Calculated properties

Q: What does r2SCAN+rVV10 give for Mn1 Ta2 W3 (space group R-3m, rhombohedral)?
A: The enthalpy of formation is 0.05 eV per atom.

Task: estimate the r2SCAN+SOC result for Au2 Ta1 (space group P6<sub>3</sub>/mmc, hexagonal).
Answer: enthalpy of formation 0.09 eV per atom

Q: What does HSE06 hybrid DFT give for barium orthothiosilicate (space group P2<sub>1</sub>/m, monoclinic)?
A: The enthalpy of formation is -1.82 eV per atom.

Q: What does r2SCAN+rVV10 give for Al2 Ga1 La3 Y3 Zn3 (space group Imm2, orthorhombic) (remark: doubtful: it includes the strain energy of another functional's geometry)?
A: The enthalpy of formation is -0.43 eV per atom.

Q: What does PET-OMAD-S (machine-learned potential) give for Cu1 Li1 S1 (space group P6<sub>3</sub>/mmc, hexagonal)?
A: The enthalpy of formation is -0.73 eV per atom.

Task: estimate the DFT-LDA result for N3 Ti1 V1 Zr1 (space group Imm2, orthorhombic) (remark: doubtful: it includes the strain energy of another functional's geometry).
Answer: enthalpy of formation -1.85 eV per atom

Q: What does DFT (PBEsol) give for Ca3Mn2O5 (space group Immm)?
A: The enthalpy of formation is -2.41 eV per atom.

Q: What does HSE06 hybrid DFT give for Ca2 N1 P1 Sr1 (space group P4/mmm, tetragonal)?
A: The enthalpy of formation is -0.98 eV per atom.

Task: estimate the PET-OMat-S (machine-learned potential) result for Nb2 Ta3 (space group R-3m, rhombohedral).
Answer: enthalpy of formation 0.00 eV per atom

Task: estimate the DFT-LDA result for Hf1 Pt1 Rh1 Zn1 (space group I-4m2, tetragonal).
Answer: enthalpy of formation -0.90 eV per atom

Task: estimate the r2SCAN meta-GGA result for La1 N2 Sc1 (space group R3m, rhombohedral).
Answer: enthalpy of formation -1.66 eV per atom

Q: What does DFT (PBEsol) give for Co1 Ir1 Si2 Sr2 (space group P-4m2, tetragonal)?
A: The enthalpy of formation is -0.63 eV per atom.

Q: What does r2SCAN+rVV10 give for N4 Ru2 Ta1 Zr1 (space group P2/m, monoclinic) (remark: doubtful: it includes the strain energy of another functional's geometry)?
A: The enthalpy of formation is -0.67 eV per atom.

Task: estimate the DFT (PBEsol) result for Ag1 Au1 Ir2 Sn8 (space group I4/mmm, tetragonal).
Answer: enthalpy of formation -0.18 eV per atom

Q: What does MACE-MPA-0 (machine-learned potential) give for Br2 I1 Li1 (space group P6<sub>3</sub>/mmc, hexagonal)?
A: The enthalpy of formation is -0.98 eV per atom.

Task: estimate the PET-MAD-S 1.6 (machine-learned potential) result for Cu1 Pt1 Rh2 (space group Cmmm, orthorhombic).
Answer: enthalpy of formation -0.04 eV per atom

Task: estimate the optB88-vdW result for Ge1 S5 Sc2 Sn1 (space group R3m, rhombohedral).
Answer: enthalpy of formation -1.44 eV per atom

Q: What does rVV10 give for Br6 Hg1 In1 Na1 (space group P312, trigonal) (remark: doubtful: it includes the strain energy of another functional's geometry)?
A: The enthalpy of formation is -1.08 eV per atom.

Q: What does DFT-LDA give for VNi (space group P4/mmm)?
A: The enthalpy of formation is -0.23 eV per atom.

Task: estimate the HSE06 hybrid DFT result for Ag2CdSiO4 (space group I-42m).
Answer: enthalpy of formation -1.37 eV per atom

Q: What does PET-OMAD-S (machine-learned potential) give for Ga5 In2 Sb7 (space group R3m, rhombohedral)?
A: The enthalpy of formation is -0.10 eV per atom.

Task: estimate the MS2 result for Mg4ZnO5 (space group Immm) (remark: doubtful: it includes the strain energy of another functional's geometry).
Answer: enthalpy of formation -2.60 eV per atom

Task: estimate the HSE06 hybrid DFT result for Y3N2 (space group P-3m1).
Answer: enthalpy of formation -1.46 eV per atom

Task: estimate the rVV10 result for BiSb3Te6 (space group Pm).
Answer: enthalpy of formation -0.15 eV per atom

Q: What does DFT-LDA give for S3 Si1 Tl1 (space group P-31m, trigonal)?
A: The enthalpy of formation is -0.45 eV per atom.

Task: estimate the PET-OMat-S (machine-learned potential) result for Fe5Pb (space group P-3m1).
Answer: enthalpy of formation 0.27 eV per atom

Q: What does HSE06 hybrid DFT give for MgNiP (space group P4/nmm)?
A: The enthalpy of formation is -0.64 eV per atom.

Q: What does TPSS give for Mo3 Se2 Te6 Zr1 (space group P3m1, trigonal) (remark: doubtful: it includes the strain energy of another functional's geometry)?
A: The enthalpy of formation is -0.47 eV per atom.

As measured, Pd2Si (P-62m) has a formation enthalpy of -240 kJ/mol (298 K).
Task: estimate the AM05 result for Pd2Si (space group P-62m).
Answer: enthalpy of formation -0.79 eV per atom

Task: estimate the PET-OMat-S (machine-learned potential) result for Ag2 Pd1 Y3 (space group P4/mmm, tetragonal).
Answer: enthalpy of formation -0.52 eV per atom

Q: What does r2SCAN+rVV10 give for Ir1 Mo2 Ni1 (space group P4/mmm, tetragonal)?
A: The enthalpy of formation is -0.14 eV per atom.

Task: estimate the DFT (PBEsol) result for As2 Mg1 O6 (space group P-31m, trigonal).
Answer: enthalpy of formation -1.74 eV per atom